Simulation summary

| Crystal | Space group | Case | Functional | T_c at 0.05 e/atom electron doping (r2SCAN) [K] | Superconducting T_c from an anisotropic r2SCAN calculation with 0.05 extra electrons/atom [K] | Electron-phonon coupling strength calculated with r2SCAN for 0.05 added electrons per atom | Logarithmic moment ω_log of the r2SCAN Eliashberg spectral function at a doping level of 0.05 e⁻/atom [meV] |
|---|---|---|---|---|---|---|---|
| K2O2 | Cmce | carriers: electrons, per-atom: 0.05 | r2SCAN meta-GGA | 28.6 | 29.7 | 1.5 | 19.2 |